bare TiN(100), reaction MoF6 → MoF5* + F* at a full inhibitor layer of acetylacetone (enol) (bound by Hacac → C5H7O2* + ½ H2; 3.4 per nm²), 1.78 nm² cell by rev-vdW-DF2//r2SCAN+rVV10 (remark: not checked against measurements; the top may be a constrained point on the way into the layer) => ΔETS (vs. separated reactants) -0.03 eV, transition-state energy difference between the inhibited and uninhibited surfaces (inhibited − uninhibited, each at its best site) 3.59 eV
AlCl₃ adsorption on chlorinated monoclinic HfO₂(1̄11) bearing 2.3 μ1-Cl and 6.9 μ2-Cl per nm², molecular adsorption, coverage 0.76 nm⁻² by ωB97M-V//r2SCAN+rVV10 (remark: not checked against measurements) => adsorption energy with respect to 1/2 Al₂Cl₆(g) -0.37 eV
AlN in P6₃mc, No. 186, ordered substitutional alloy with Zn occupying 1/8 of the Al sites, wurtzite, charge-neutral Al₇ZnN₈ supercell, space group P3m1, uniaxial tension along [0001], other stress components relaxed by r²SCAN => strain energy at 1% tensile strain 0.8 meV/atom, strain energy at 2.5% tensile strain 6.0 meV/atom, strain energy at 5% tensile strain 25.8 meV/atom, strain energy at 7.5% tensile strain 59.5 meV/atom, strain energy at 10% tensile strain 105.8 meV/atom, strain energy at 12.5% tensile strain 162.5 meV/atom
beta-Si₃N₄, Er-on-Si substitution (Er_Si), q = -1, defect density 1×10²⁰ cm⁻³, without phonon-carrier scattering, orientational average by r2SCAN + T-matrix and Boltzmann transport (remark: this method missed its lab check on dopants that give free carriers; the defect's scattering is probably a little low; this method makes the pure crystal's conductivity far too high) => additional thermal resistivity at 300 K 15 m K/kW